Simulation summary

When CuPd3La2P4 (P-4m2, no. 115) is calculated with r²SCAN, the Pd–P nearest-neighbor distance is 2.41 Å, the Cu–P nearest-neighbor distance is 2.49 Å and the La–P nearest-neighbor distance is 3.20 Å.
We ran r²SCAN on RuV5Ge2 (P-4m2, no. 115) and found that its nearest-neighbour V–V distance is 2.34 Å, its V–Ru nearest-neighbor distance is 2.38 Å and its V–Ge nearest-neighbor distance is 2.62 Å.
We ran r²SCAN on Ag3SnF8 (C222) and found that its Sn–F nearest-neighbor distance is 1.97 Å and its Ag–F nearest-neighbor distance is 2.12 Å.
We ran r²SCAN on Sc (P63/mmc) and found that its nearest-neighbour Sc–Sc distance is 3.28 Å.